Computed values

HSE06 hybrid DFT predicts that V_Ga-F_N in α-gallium nitride (spin-polarized, total moment 1 μB at charge state 0 and 0 μB at charge state -1) (remark: such values missed their lab check) has an emission width at 0 K (electron capture at charge 0) of 0.43 eV and an emission width at 0 K (hole capture at charge -1) of 0.34 eV.

HSE06 hybrid DFT gives Cu on Si's site in diamond cubic Si (space group Fd-3m) (net spin 1 μB at charge 0 and 0 μB at charge -1) (remark: the spin is unsure; a lower electronic state was found; such values missed their lab check) an emission width at 0 K (hole capture at charge -1) of 0.09 eV.

DD-r2SCAN predicts that V_Hf in m-hafnium oxide (total magnetization (μB): 1 for q = -1, 0 for q = -2, metastable minimum for q = -2) (remark: one charge is never the lowest (negative U); one vibration describes it poorly; the host also self-traps holes; such values missed their lab check) has an emission width at 0 K (hole capture at charge -2) of 0.51 eV.

r2SCAN meta-GGA predicts that Fe_C in diamond (carbon) (spin-polarized, total moment 0 μB at charge state 0 and 1 μB at charge state -1) (remark: such values missed their lab check) has an emission width at 0 K (electron capture at charge 0) of 0.24 eV and an emission width at 0 K (hole capture at charge -1) of 0.24 eV.

HSE06 hybrid DFT predicts that Te_O in monoclinic zirconia (O site, CN = 3 (Zr), d_avg = 2.09 Å, M = 1 μB (q = +3), 0 μB (q = +2), metastable at q = +3) (remark: it has rearranged away from the named sites; one charge is never the lowest (negative U); the host also self-traps holes; such values missed their lab check) has an emission width at 0 K (hole capture at charge +2) of 0.48 eV.

HSE06 hybrid DFT predicts that V_N-Ge_Si in beta-silicon nitride (N site, CN = 3 (Si), d_avg = 1.74 Å, M = 0 μB (q = +1), 1 μB (q = 0), metastable at q = 0) (remark: such values missed their lab check) has an emission width at 0 K (electron capture at charge +1) of 0.52 eV and an emission width at 0 K (hole capture at charge 0) of 0.52 eV.

r2SCAN meta-GGA gives F_C in 4H-silicon carbide (cubic-like C lattice site (k), N↑ − N↓ = 0 at charge +3 and 1 at charge +2 (moments in μB), local-minimum but not lowest-energy structure at charge +3) (remark: one charge is never the lowest (negative U); such values missed their lab check) an emission width at 0 K (electron capture at charge +3) of 0.27 eV.

HISS predicts that Os_Si in alpha-quartz silica (spin-polarized, total moment 2 μB at charge state -2 and 3 μB at charge state -3) (remark: a lower electronic state was found; an unsure charge correction; such values missed their lab check) has an emission width at 0 K (hole capture at charge -3) of 0.61 eV.